Simulation summary

1. ScAlN2 in R-3m, +2% biaxial strain in the (11-20) plane, other dimensions held: TPSS (remark: doubtful) conduction-band effective mass 0.38 m_e
2. Bi2OSI2 in P-4m2: r2SCAN+D4 conduction-band effective mass 0.22 m_e
3. InGaAlN3 in P3m1: GGA-PBEsol conduction-band effective mass 0.13 m_e
4. ordered Ga0.75Al0.25N in P3m1, uniaxial strain ε = -0.8% along [0001]: PBEsol+D3 conduction-band effective mass 0.21 m_e
5. ordered HfGe0.5Si0.5O4 in I-4m2, in the Hf2SnSiO8 lattice: PBEsol+U conduction-band effective mass 0.51 m_e
6. ScLa2AlO6 in R3: GGA-PBEsol conduction-band effective mass 0.93 m_e
7. WO3 in Pm-3m, +1.5% biaxial strain in the (110) plane, other dimensions held: GGA-PBEsol (remark: doubtful) conduction-band effective mass 0.23 m_e [measured: unstrained WO3 (P21/c): electron mass 0.9 m_e (298 K, approximate value)]
8. SrAl2HfO6 in R32: LDA conduction-band effective mass 0.68 m_e
9. TiO2 in P3121, +0.5% uniaxial strain along [0001]: rSCAN conduction-band effective mass 1.22 m_e [measured: unstrained TiO2 (anatase, I41/amd): electron mass 1 m_e (approximate)]
10. W2Mo2S3Se5 in Cm, +2% biaxial strain in the (100) plane: optB88-vdW conduction-band effective mass 0.56 m_e
11. ordered PbHf0.5Ti0.5O3 in Pmm2: LAK (remark: doubtful) conduction-band effective mass 1.31 m_e
12. ZrSnS3Se in P3m1: LDA (remark: doubtful: the gap is so narrow that the bands may be inverted) conduction-band effective mass 0.42 m_e
13. RbBiF4 in R-3m: GGA-PBEsol (remark: doubtful) conduction-band effective mass 1.28 m_e
14. α-quartz SiO2 in P3221, +1% uniaxial strain along [0001]: GLLB-SC conduction-band effective mass 0.55 m_e [measured: SiO2 (amorphous): electron mass 0.5 m_e (film, tunnelling effective mass, thermally grown thin oxide, Fowler-Nordheim tunnelling)]
15. HfSiO4 in F-43m, (111)-plane biaxial strain: +2%: LDA conduction-band effective mass 0.65 m_e
16. Cs4WTeO6 in P3: LDA (remark: doubtful) conduction-band effective mass 3.56 m_e
17. Na2Hf3Cl8 in R3m: rev-vdW-DF2 conduction-band effective mass 0.74 m_e
18. InGa4AlP6 in P3m1, in the InGa4AlAs6 lattice: GGA-PBEsol conduction-band effective mass 0.06 m_e
19. LuBiIn2O6 in P-3m1: GGA-PBEsol conduction-band effective mass 0.40 m_e
20. ordered Zr0.5Ti0.5O2 in I41/a: GGA-PBEsol conduction-band effective mass 1.92 m_e
21. InGa3Al2P6 in Pm: GGA-PBE (remark: doubtful) conduction-band effective mass 0.21 m_e
22. GeBi2Sb2Te7 in P-3m1: rev-vdW-DF2 conduction-band effective mass 0.13 m_e
23. ordered GeS0.25Se0.5Te0.25 in Cm: GLLB-SC conduction-band effective mass 0.25 m_e
24. ordered MoSe0.5S1.5, two-dimensional crystal, strained +0.8% along both in-plane axes: GGA-PBE conduction-band effective mass 0.45 m_e
25. ordered Zn2Ge0.5Si0.5O4 in I-4, uniaxial strain ε = -1% along [110]: r²SCAN conduction-band effective mass 0.32 m_e
26. PbSnO3 in P4mm: GGA-PBEsol conduction-band effective mass 0.25 m_e
27. Pb3ZrTi2O9 in Cmm2: GGA-PBEsol (remark: doubtful) conduction-band effective mass 0.92 m_e
28. Mg6S4SeTe in P3m1: GGA-PBEsol conduction-band effective mass 0.23 m_e
29. ordered Mg0.5Cd0.25Zn0.25O in Pm: r²SCAN conduction-band effective mass 0.29 m_e
30. Nb2SnO6 in P-3m1, 4 GPa: r²SCAN (remark: doubtful) conduction-band effective mass 1.36 m_e
31. ordered Mg0.5Zn0.5O in Cm, uniaxial strain ε = +0.75% along [100]: GGA-PBE conduction-band effective mass 0.26 m_e
32. CaMgMnO4 in Fmm2: GGA-PBEsol (remark: doubtful) conduction-band effective mass 0.40 m_e